double perovskite Ba2EuNbO6 (Fm-3m): calculated and measured properties

Density. Calculations give 6.57 g/cm³ with DFT (r2SCAN) and 6.45 g/cm³ with DFT-PBE. Experiment gives 6.75 g/cm³.